Calculated properties

Crystal & Space group & Case & Theory & Remark & Defect formation enthalpy ΔH$_f$ [eV] \\
\hline
rhombohedral Sn$_3$CdSe$_4$ & R$\bar{3}$m, rhombohedral & neutral Sn$_{\mathrm{Se}}$ (next to 6 Sn), 32-atom cell, μ$_i$ = μ$_i$(pure element) & r²SCAN & doubtful & 1.89 \\
Ca2Ni2GaC & Immm & neutral Ga-on-Ca antisite, 24-atom cell, from the pure elements & r²SCAN & - & 2.10 \\
tetragonal Cu$_6$PdRh & P4/mmm, tetragonal & neutral Vac$_{\mathrm{Pd}}$, 32-atom cell, μ$_i$ = μ$_i$(pure element) & SG4 & doubtful: it includes the strain energy of another functional's geometry & 2.02 \\
tetragonal NbTi$_2$CN$_2$ & I4mm, tetragonal & neutral Vac$_{\mathrm{Ti}}$ (next to 1 C and 5 N), 54-atom cell, μ$_i$ = μ$_i$(pure element) & r2SCAN+rVV10 & - & 3.98 \\
trigonal Zn$_4$Mg$_2$SeTe$_5$ & P3m1, trigonal & neutral Zn$_{\mathrm{Te}}$ (site 5 of 5), 36-atom cell, μ$_i$ = μ$_i$(pure element) & LDA & doubtful: it includes the strain energy of another functional's geometry & 5.04 \\
In5AlP4As2 & Pm & neutral P-on-As antisite (next to 2 Al and 2 In), 24-atom cell, from the pure elements & vdW-DF-cx & doubtful: it includes the strain energy of another functional's geometry & -0.08 \\
monoclinic Al$_3$In$_3$As$_4$Sb$_2$ & Cm, monoclinic & neutral O$_{\mathrm{i}}$, 36-atom cell, μ$_i$ = μ$_i$(pure element) & vdW-DF-cx & doubtful: it includes the strain energy of another functional's geometry & -2.06 \\
tetragonal PtWNb$_6$ & I4/mmm, tetragonal & neutral Pt$_{\mathrm{W}}$, 32-atom cell, μ$_i$ = μ$_i$(pure element) & r2SCAN+SOC & - & -1.26 \\
Y2Ge2Bi & P4/mbm & neutral Y vacancy, 30-atom cell, from the pure elements & PET-OMat-S (machine-learned potential) & - & 2.59 \\
tetragonal CuRh & I4$_1$/amd, tetragonal & neutral Rh$_{\mathrm{Cu}}$, 32-atom supercell, Cu-rich conditions & BEEF-vdW & doubtful: it includes the strain energy of another functional's geometry & -0.09 \\
orthorhombic Pt$_2$Co$_4$MoTa & Amm2, orthorhombic & neutral Ta$_{\mathrm{Pt}}$ (site 1 of 2), 32-atom cell, μ$_i$ = μ$_i$(pure element) & r²SCAN & - & 1.85 \\
triclinic Nb$_5$TaAsP$_5$ & P1, triclinic & neutral As$_{\mathrm{Ta}}$, 48-atom cell, μ$_i$ = μ$_i$(pure element) & HSE06 & - & 5.07 \\
rhombohedral Sc$_8$C$_3$NS$_3$ & R$\bar{3}$m, rhombohedral & neutral C$_{\mathrm{S}}$, 30-atom cell, μ$_i$ = μ$_i$(pure element) & r²SCAN & - & 4.04 \\
HfZrCS & P-3m1 & neutral S-on-C antisite (next to 6 Zr), 32-atom cell, from the pure elements & rev-vdW-DF2 & doubtful: it includes the strain energy of another functional's geometry & 0.01 \\
hexagonal AlNbZrC & P$\bar{6}$m2, hexagonal & neutral Vac$_{\mathrm{C}}$, 32-atom cell, μ$_i$ = μ$_i$(pure element) & PBEsol & - & 3.23 \\
hexagonal Al$_2$Ti$_6$P & P$\bar{6}$2m, hexagonal & neutral Vac$_{\mathrm{Ti}}$ (13-fold site), 54-atom cell, μ$_i$ = μ$_i$(pure element) & PET-OMAD-S (machine-learned potential) & - & 2.66 \\
orthorhombic InCa$_3$N$_3$ & Cmcm, orthorhombic & neutral N$_{\mathrm{i}}$, 28-atom cell, μ$_i$ = μ$_i$(pure element) & PBEsol & - & 0.83 \\
tetragonal HgBeGeSe$_4$ & I$\bar{4}$, tetragonal & neutral Vac$_{\mathrm{Ge}}$, 35-atom cell, μ$_i$ = μ$_i$(pure element) & MACE-MPA-0 (machine-learned potential) & - & 3.18 \\
tetragonal Cu$_3$Ni & I4/mmm, tetragonal & neutral Cu$_{\mathrm{Ni}}$, 32-atom supercell, Cu-rich conditions & MACE-MPA-0 (machine-learned potential) & - & -0.03 \\
tetragonal GaPt$_2$SrGe & P4/nmm, tetragonal & neutral Vac$_{\mathrm{Pt}}$ (4-fold site), 30-atom cell, μ$_i$ = μ$_i$(pure element) & r2SCAN+SOC & doubtful: it includes the strain energy of another functional's geometry & 1.12 \\
uranium nickel phosphide (UNi$_2$P$_2$) & I4/mmm & neutral vacant P site, supercell size: 25 atoms, reference: pure elements & HSE06 & doubtful: it includes the strain energy of another functional's geometry & 2.28 \\
trigonal VNb$_2$CN$_2$ & P3m1, trigonal & neutral Va$_{\mathrm{V}}$ (next to 3 C and 3 N), 48-atom cell, μ$_i$ = μ$_i$(pure element) & r2SCAN+rVV10 & doubtful: it includes the strain energy of another functional's geometry & 4.15 \\
cubic Cu$_4$AuHf & F$\bar{4}$3m, cubic & neutral Vac$_{\mathrm{Cu}}$, 24-atom cell, μ$_i$ = μ$_i$(pure element) & r²SCAN & - & 0.97 \\
Zn3Se2Te & P3m1 & neutral Te-on-Se antisite (site 1 of 2), 24-atom cell, from the pure elements & LDA & doubtful: it includes the strain energy of another functional's geometry & 0.34 \\